Compound & Space group & Functional & Result \\
\hline
tetragonal mercury tin selenide (Hg$_{2}$SnSe$_{4}$) & No. 121 & r2SCAN+rVV10 & formation energy per atom -0.31 eV atom⁻¹ \\
hexagonal vanadium iron boride (VFeB$_{4}$) & No. 191 & r2SCAN meta-GGA & ε$_{1}$ at 633 nm -5.3; optical dielectric constant (imaginary part, 633 nm) 31 \\